First-principles data

crystal; symmetry; system; functional; result
TiSi4C5; R3m; B substituting for C (site 2 of 5), 1 in 20; DFT (PBE); substitution energy 1.92 eV
cubic Ta12SnGeSi2; Fm-3, No. 202; -; PET-OMAD-S (machine-learned potential); bulk modulus 187 GPa